Calculated properties

crystal & symmetry & system & method & remark & result \\
\hline
Hg$_{4}$CdS$_{5}$ & Cm & (010) facet, 8.3 Å thick film & HSE06 & - & ionization potential 6.17 eV \\
NbZr$_{2}$HfN$_{4}$ & R-3m & - & r2SCAN-L & doubtful: it includes the strain energy of another functional's geometry & formation energy -1.69 eV per atom \\
Fe2Te & P-3m1 & sheet, 2 layers & LDA & - & density of states within about 0.2 eV of the Fermi level 0.846 states/eV per atom; spin polarisation near the Fermi level 14.32 %; largest spin moment on one atom 2.042 μB; magnetocrystalline anisotropy (positive for an easy axis) 0.196 meV/atom; magnetocrystalline anisotropy per area of the film (positive for an easy axis) 2.920 mJ/m²; orbital moment of the most magnetic element 0.031 μB \\
USi2 & I41/amd & (100) surface, 3.8 Å film & r2SCAN & - & surface energy 1.81 J/m² \\
Heusler ZrNi2Ga & Fm-3m & (110) surface, 4.3 Å film & PBEsol & - & surface energy 1.75 J/m² \\
In$_{5}$AsSb$_{4}$ & Imm2 & (100) facet, 9.1 Å thick film & r2SCAN & - & electron affinity 3.77 eV \\
GaCu$_{3}$Hf$_{2}$ & Fmmm & neutral gallium monovacancy ($\mathrm{V_{Ga}}$), 36-site supercell & r2SCAN & - & mean outward shift of the defect site's first shell of neighbours -0.005 Å; largest shift of a host atom 0.328 Å \\
Ni$_{2}$Pd$_{2}$GeSi & P4mm & neutral germanium on the palladium site ($\mathrm{Ge_{Pd}}$) (next to 4 Ge, 4 Ni, 4 Pd and 1 Si), 24-site supercell & r2SCAN & - & mean outward shift of the defect site's first shell of neighbours 0.045 Å; largest shift of a host atom 0.272 Å \\
V$_{3}$HfC$_{4}$ & R-3m & - & MACE-MPA-0 (machine-learned potential) & - & shear modulus (Hill average) 178.2 GPa; Young's modulus (Hill average) 448.6 GPa; elastic constant C11 527.6 GPa; elastic constant C12 173.9 GPa; elastic constant C13 221.8 GPa; elastic constant C33 502.5 GPa \\
HfIrRhSn & I-4m2 & neutral Hf vacancy, 32-atom cell & r2SCAN & - & mean outward shift of the defect site's first shell of neighbours -0.020 Å; largest shift of a host atom 0.223 Å \\
TiLi$_{2}$K$_{2}$S$_{4}$ & P1 & - & r2SCAN & - & density 2.056 g/cm³; mean distance to the nearest neighbour 2.473 Å; lattice constant a 7.169 Å; lattice constant b 8.082 Å; lattice constant c 8.242 Å; mean distance from Li to its 3 nearest neighbours 2.444 Å \\
Zn$_{5}$SSe$_{3}$Te & R3m & arsenic dopant on a sulfur site ($\mathrm{As_{S}}$), substituted fraction x = 1/4 & PBEsol & doubtful: the moment doesn't fit the electron count, so bands are partly filled on this k-mesh & net spin moment of the cell 0.554 μB; largest spin moment on one atom 0.060 μB \\
MgAl2Se4 & P-42m & neutral Mg vacancy, 28-atom cell & HSE06 & doubtful & calculated widest gap near the Fermi level 1.398 eV \\
In$_{2}$AlB$_{3}$P$_{3}$Sb$_{3}$ & P31m & - & PBEsol & doubtful & static dielectric constant 12.9 \\
TiCoScSi$_{2}$ & C2/m & manganese dopant on a cobalt site ($\mathrm{Mn_{Co}}$), substituted fraction x = 1/6 & TM & - & density of states within about 0.4 eV of the Fermi level 0.650 states/eV per atom \\
Ir$_{2}$BaBP & I4mm & gallium dopant on a boron site ($\mathrm{Ga_{B}}$), substituted fraction x = 1/5 & LDA & - & density of states within about 0.4 eV of the Fermi level 0.290 states/eV per atom \\
GaBNP & C2/m & sheet, 3 layers & r2SCAN+D3(BJ) & - & mean distance to the nearest neighbour 1.651 Å; height between the outermost atoms 15.45 Å; mean spacing of the layers 6.059 Å \\
Pt$_{2}$NbMg & P4/mmm & - & HSE06 & - & density of states within about 0.4 eV of the Fermi level 0.301 states/eV per atom \\
GaPd$_{2}$Ba & Pmmn & - & HSE06 & - & density of states within about 0.4 eV of the Fermi level 0.322 states/eV per atom \\
NaZnSO4F & C2/c & neutral S vacancy, 32-atom cell & HISS & - & calculated widest gap near the Fermi level 3.663 eV; calculated gap between filled and empty levels 3.663 eV; net spin moment of the cell 6 μB; largest spin moment on one atom 1.490 μB \\
Mg4Ag3Ga & P4/mmm & - & r2SCAN & - & density of states within about 0.4 eV of the Fermi level 0.283 states/eV per atom \\
PbInTa$_{4}$C$_{2}$ & Amm2 & - & PBEsol & - & volume 15.7 Å³ per atom \\
LaCsTe$_{2}$ & R-3m & (11-20) facet, 9.4 Å thick film & r2SCAN & - & calculated smallest direct gap 2.047 eV \\
CdMg$_{2}$Se$_{2}$Te & Cmc2$_{1}$ & (100) facet, 13.0 Å thick film & HSE06 & - & electron affinity 3.34 eV \\